reaction NbOCl(g) + e⁻ → NbO⁺(g) + Cl⁻(g) + e⁻ by ωB97M-V//ωB97X-D3(BJ) (remark: not checked against measurements) => thermochemical threshold energy at 0 K 7.96 eV
dissociative attachment process e + VO₂(OH) → O + VO(OH)⁻ in the gas phase by B2GP-PLYP-D3(BJ)//ωB97X-D3(BJ) (remark: not checked against measurements) => thermochemical threshold energy at 0 K 5.13 eV
gas-phase dissociative ionization e⁻ + SiH2(NMe3) → SiH(NMe3) + H⁺ + 2 e⁻ by PBE0-D3(BJ)//ωB97X-D3(BJ) (remark: not checked against measurements) => thermochemical threshold energy at 0 K 16.79 eV
reaction HOCO(g) + e⁻ → C(OH)⁺(g) + O⁻(g) + e⁻, parent molecule: hydroxyformyl radical by r²SCAN-D4//ωB97X-D3(BJ) (remark: not checked against measurements) => thermochemical threshold energy at 0 K 13.53 eV
appearance of Cl⁺ from gaseous TiOCl under electron impact (co-products: TiO + 2 e⁻) by PBE0-D3(BJ)//ωB97X-D3(BJ) (remark: not checked against measurements) => thermochemical threshold energy at 0 K 17.49 eV
gas-phase dissociative electron attachment e⁻ + Pt(MeCp) → Pt⁻ + MeCp by r²SCAN-D4//ωB97X-D3(BJ) (remark: not checked against measurements) => thermochemical threshold energy at 0 K 0.83 eV
the gas-phase dissociative electron attachment e⁻ + Ta(NtBu)(NMe2)3 → Ta(NMe2)3⁻ + NtBu by B2GP-PLYP-D3(BJ)//ωB97X-D3(BJ) (remark: not checked against measurements; spin-contaminated; an electronic state is unsure) => thermochemical threshold energy at 0 K 6.85 eV
capture of a free electron by vapor-phase BH₂(OH₂) with dissociation to BH₂⁻ + H₂O by ωB97M-V//ωB97X-D3(BJ) (remark: not checked against measurements; a ground state's spin is unsure; the neutral has a lower form) => thermochemical threshold energy at 0 K 0.31 eV
dissociative attachment process e + ClF₂ → F⁻ + ClF in the gas phase by ωB97M-V//ωB97X-D3(BJ) (remark: not checked against measurements) => thermochemical threshold energy at 0 K -2.59 eV
gas-phase dissociative electron attachment e⁻ + PMe2(SMe) → PMe(SMe) + CH3⁻ by B2GP-PLYP-D3(BJ)//ωB97X-D3(BJ) (remark: not checked against measurements) => thermochemical threshold energy at 0 K 2.84 eV
gas-phase dissociative ionization e⁻ + SiEtF → SiEt⁺ + F + 2 e⁻ by CCSD(T)//ωB97X-D3(BJ) (remark: not checked against measurements) => thermochemical threshold energy at 0 K 13.13 eV
dissociative electron ionisation of isolated Al(O₂CH)₃ (products: Al(O₂CH)₂, rearranged O₂CH⁺, 2 e⁻) by B2GP-PLYP-D3(BJ)//ωB97X-D3(BJ) (remark: not checked against measurements) => thermochemical threshold energy at 0 K 13.48 eV
Li⁻ production from gas-phase LiCl by electron attachment with Cl atom loss by PBE0-D3(BJ)//ωB97X-D3(BJ) (remark: not checked against measurements) => thermochemical threshold energy at 0 K 4.13 eV
gas-phase DI process e⁻ + Co(CO)(NO)(PH₃) → 2e⁻ + Co(CO)(PH₃)⁺ + NO by ωB97M-V//ωB97X-D3(BJ) (remark: not checked against measurements; unsure, as CCSD(T) disagrees; spin-contaminated) => thermochemical threshold energy at 0 K 7.54 eV
reaction PH₂(SH)(g) + e⁻ → PH₂(g) + SH⁺(g) + 2e⁻ by B2GP-PLYP-D3(BJ)//ωB97X-D3(BJ) (remark: not checked against measurements) => thermochemical threshold energy at 0 K 13.00 eV
RuBr₂⁺ + O + 2e⁻ channel in electron ionization of gaseous RuOBr₂ by CCSD(T)//ωB97X-D3(BJ) (remark: not checked against measurements; some of this molecule's thresholds have a large triples correction; a ground state's spin is unsure; spin-contaminated) => thermochemical threshold energy at 0 K 13.79 eV
capture of a free electron by vapor-phase SO(OH)₂ with dissociation to SO(OH)⁻ + OH, parent molecule: sulfurous acid by CCSD(T)//ωB97X-D3(BJ) (remark: not checked against measurements) => thermochemical threshold energy at 0 K 2.08 eV
the gas-phase ion-pair formation e⁻ + RhCp(OH2) → RhCp⁻ + H2O⁺ + e⁻ by ωB97M-V//ωB97X-D3(BJ) (remark: not checked against measurements) => thermochemical threshold energy at 0 K 12.51 eV
gas-phase dissociative electron attachment e⁻ + SiMe3(NEtMe) → SiMe2(NEtMe)⁻ + CH3 by ωB97M-V//ωB97X-D3(BJ) (remark: not checked against measurements) => thermochemical threshold energy at 0 K 3.01 eV
dissociative attachment process e + CH₂Cl → Cl⁻ + CH₂ in the gas phase by r²SCAN-D4//ωB97X-D3(BJ) (remark: not checked against measurements) => thermochemical threshold energy at 0 K 0.47 eV
gas-phase dissociative electron attachment e⁻ + TiMeCl → TiMe + Cl⁻ by B2GP-PLYP-D3(BJ)//ωB97X-D3(BJ) (remark: not checked against measurements) => thermochemical threshold energy at 0 K 1.47 eV
appearance of O⁺ from gaseous RuO₃ under electron impact (co-products: RuO₂ + 2 e⁻) by B2GP-PLYP-D3(BJ)//ωB97X-D3(BJ) (remark: not checked against measurements) => thermochemical threshold energy at 0 K 18.45 eV
gas-phase dissociative ionization e⁻ + SiH3(NEt2) → SiH3 + NEt2⁺ (rearranged) + 2 e⁻ by B2GP-PLYP-D3(BJ)//ωB97X-D3(BJ) (remark: not checked against measurements) => thermochemical threshold energy at 0 K 8.81 eV
gas-phase dissociative ionization e⁻ + Si(OMe)3(OPh) → Si(OMe)2(OPh)⁺ + OCH3 + 2 e⁻ by ωB97M-V//ωB97X-D3(BJ) (remark: not checked against measurements) => thermochemical threshold energy at 0 K 11.40 eV
the gas-phase ion-pair formation e⁻ + GaMe2Ph → GaMePh⁺ + CH3⁻ + e⁻ by r²SCAN-D4//ωB97X-D3(BJ) (remark: not checked against measurements) => thermochemical threshold energy at 0 K 9.04 eV
the gas-phase dissociative electron attachment e⁻ + InMe2(AsH3) → InMe(AsH3)⁻ + CH3 by ωB97M-V//ωB97X-D3(BJ) (remark: not checked against measurements) => thermochemical threshold energy at 0 K 1.09 eV
the gas-phase ion-pair formation e⁻ + BCl2(PH3) → BCl(PH3)⁺ + Cl⁻ + e⁻ by CCSD(T)//ωB97X-D3(BJ) (remark: not checked against measurements) => thermochemical threshold energy at 0 K 7.70 eV
gas-phase DI process e⁻ + W(CO)₂(NH₃) → 2e⁻ + W(CO)₂⁺ + NH₃ by r²SCAN-D4//ωB97X-D3(BJ) (remark: not checked against measurements; a ground state's spin is unsure) => thermochemical threshold energy at 0 K 8.96 eV
appearance of F⁺ from gaseous SiH₃F under electron impact (co-products: SiH₃ + 2 e⁻) by B2GP-PLYP-D3(BJ)//ωB97X-D3(BJ) (remark: not checked against measurements) => thermochemical threshold energy at 0 K 23.77 eV
gas-phase ion-pair formation e⁻ + Rh(acac)(C2H4) → Rh(acac)⁻ + C2H4⁺ + e⁻, acac: acetylacetonato by PBE0-D3(BJ)//ωB97X-D3(BJ) (remark: not checked against measurements; a ground state's spin is unsure) => thermochemical threshold energy at 0 K 11.52 eV
gas-phase ion-pair formation e⁻ + SiMe(SiH3) → SiMe⁺ + SiH3⁻ + e⁻ by PBE0-D3(BJ)//ωB97X-D3(BJ) (remark: not checked against measurements) => thermochemical threshold energy at 0 K 8.30 eV
the gas-phase ion-pair formation e⁻ + TiOCl → TiO⁺ + Cl⁻ + e⁻ by ωB97M-V//ωB97X-D3(BJ) (remark: not checked against measurements) => thermochemical threshold energy at 0 K 7.89 eV